Calculated properties

ThAlGe (space group I41md) / r2SCAN / shear modulus 40 GPa / Young's modulus E 107 GPa
monoclinic SrYF<sub>5</sub> (space group C2/c, #15) / r2SCAN / shear modulus 32 GPa / Young's modulus E 85 GPa
Mn3Si (space group I4/mmm) / r2SCAN / shear modulus 101 GPa / Young's modulus E 247 GPa
triclinic VIn<sub>3</sub>Al<sub>8</sub>Sb<sub>12</sub> (space group P1, #1) / r2SCAN+rVV10 / shear modulus 27 GPa / Young's modulus E 68 GPa
monoclinic La<sub>3</sub>Rh<sub>7</sub>As<sub>4</sub> (space group C2/m, #12) / r2SCAN / shear modulus 60 GPa / Young's modulus E 158 GPa
monoclinic Mg<sub>2</sub>Nb<sub>2</sub>VO<sub>8</sub> (space group C2/c, #15) / r2SCAN / shear modulus 67 GPa / Young's modulus E 176 GPa
monoclinic KSmGeSe<sub>4</sub> (space group P2<sub>1</sub>, #4) / r2SCAN+rVV10 / shear modulus 15 GPa / Young's modulus E 38 GPa
rhombohedral SrUO<sub>4</sub> (space group R-3m, #166) / r2SCAN / shear modulus 55 GPa / Young's modulus E 148 GPa
Sc3Ge7 (space group Cmmm) / r2SCAN / shear modulus 47 GPa / Young's modulus E 119 GPa
tetragonal RbZn<sub>11</sub> (space group I4<sub>1</sub>/amd, #141) / r2SCAN / shear modulus 50 GPa / Young's modulus E 122 GPa
orthorhombic Hf<sub>2</sub>Zn<sub>3</sub>Al<sub>3</sub> (space group Pmmm, #47) / r2SCAN / shear modulus 85 GPa / Young's modulus E 204 GPa
monoclinic Cu<sub>3</sub>PSe<sub>3</sub>S (space group Cm, #8) / r2SCAN+rVV10 / shear modulus 31 GPa / Young's modulus E 83 GPa
tetragonal CuGa<sub>3</sub>As<sub>2</sub>Se<sub>2</sub> (space group P-4m2, #115) / r2SCAN / shear modulus 39 GPa / Young's modulus E 98 GPa
tetragonal RuTaO<sub>4</sub> (space group I4<sub>1</sub>md, #109) / r2SCAN / shear modulus 100 GPa / Young's modulus E 264 GPa
cubic Ba<sub>3</sub>Nb<sub>4</sub>O<sub>12</sub> (space group Im-3m, #229) / r2SCAN / shear modulus 115 GPa / Young's modulus E 287 GPa
monoclinic MnTaO<sub>4</sub> (space group P2/c, #13) / r2SCAN+U / shear modulus 84 GPa / Young's modulus E 219 GPa
Pd2Au3In3 (space group P-62m) / r2SCAN+rVV10 / shear modulus 40 GPa / Young's modulus E 108 GPa
Mo3Zn2N (space group P4132) / r2SCAN+rVV10 / shear modulus 116 GPa / Young's modulus E 301 GPa
rhombohedral Pb<sub>4</sub>P<sub>3</sub> (space group R-3m, #166) / r2SCAN+rVV10 / shear modulus 27 GPa / Young's modulus E 67 GPa
cubic Laves phase SrPd<sub>2</sub> (space group Fd-3m, #227) / r2SCAN / shear modulus 35 GPa / Young's modulus E 93 GPa
orthorhombic HfPtSi (space group Pnma, #62) / LDA / shear modulus 114 GPa / Young's modulus E 292 GPa
triclinic Ti<sub>7</sub>Ta<sub>8</sub>WC<sub>16</sub> (space group P-1, #2) / r2SCAN / shear modulus 224 GPa / Young's modulus E 540 GPa
A15 Mo<sub>3</sub>Os (space group Pm-3n, #223) / r2SCAN+rVV10 / shear modulus 133 GPa / Young's modulus E 349 GPa
orthorhombic Y<sub>4</sub>InS<sub>2</sub> (space group Cmcm, #63) / r2SCAN / shear modulus 40 GPa / Young's modulus E 103 GPa